Calculated properties

Ni3AgAl4 (P4/mmm), (110) surface, 4.1 Å film by r²SCAN → average nearest-neighbor distance ⟨d$_{NN}$⟩ 2.472 Å, distance between the top and bottom atomic planes of the slab 2.245 Å, minimum atomic pair distance r$_{min}$ 2.390 Å
Ba3Ti2SnO9 (P-3m1), neutral O vacancy (next to 1 Sn and 1 Ti), 30-atom cell by HSE → calculated widest band gap in the vicinity of the Fermi level 2.523 eV, calculated HOMO-LUMO energy gap ΔE$_{HL}$ 2.523 eV
MgZn$_7$O$_8$ (Cm), neutral oxygen vacancy (VO) (site 8 of 8), 32-atom supercell, elemental reference states by MACE-MPA-0 (machine-learned potential) → energy of formation 4.35 eV
MgCu$_2$SiS$_3$Se (Cm), arsenic dopant on a sulfur site (AsS) (site 2 of 2), 1 out of 12 by GGA-PBEsol → calculated widest band gap in the vicinity of the Fermi level 1.228 eV, calculated HOMO-LUMO energy gap ΔE$_{HL}$ 0.000 eV
Lu$_2$Pt$_{10}$AsP (I4/mmm) by WC → electronic DOS in a window of about ±0.4 eV centered on the Fermi energy 0.255 states/eV per atom
In$_3$Ga$_2$As$_2$Sb$_3$ (R3m), (11-20)-oriented surface, 8.8 Å thin film by SOGGA → electron affinity 3.89 eV
In$_7$GaSe$_8$ (R3m), sheet, 1-layer by rev-vdW-DF2 (remark: doubtful) → electron affinity 4.65 eV
HfRhPdSn (F-43m), (110)-oriented surface, 4.6 Å thin film by DFT-LDA → electronic DOS in a window of about ±0.2 eV centered on the Fermi energy 0.754 states/eV per atom
Al$_2$SbP (P-4m2) by B3LYP+SOC → compression modulus 64 GPa
Y$_5$PtTe$_4$ (I4/mmm) by GGA-PBEsol → compression modulus 70 GPa
Au$_2$Al, (110) film, ~10 Å thick, outermost Au replaced by Hg by GGA-PBEsol → calculated band-gap energy 0.00 eV
Mg$_2$Ga (P31m) by r²SCAN → electronic DOS in a window of about ±0.4 eV centered on the Fermi energy 0.308 states/eV per atom
Y$_3$N$_2$ (R-3m), (11-20)-oriented surface, 6.9 Å thin film by HSE03 → electronic DOS in a window of about ±0.2 eV centered on the Fermi energy 0.589 states/eV per atom
RhNi3 (I4/mmm), (100) surface, 3.5 Å film by PBEsol+SOC → surface energy per unit area 2.55 J m⁻²
ScOBr, neutral Br vacancy in a sheet, 24-atom cell by HSE12 → VBM depth below vacuum 4.61 eV
CaY$_8$ (I4/mmm) by GGA-PBEsol → V/N 31.6 A^3/atom